Calculated properties

We ran r2SCAN on N3SrZr2 in P-3m1 (face: (0 1 2)) and found that its surface energy of the lowest termination of (012) is 1.09 J/m² and its work function of the lowest termination of (012) is 1.63 eV. We ran r2SCAN on BaN3Zr2 in P-3m1 (face: (0 1 2)) and found that its surface energy of the lowest termination of (012) is 0.99 J/m² and its work function of the lowest termination of (012) is 1.61 eV.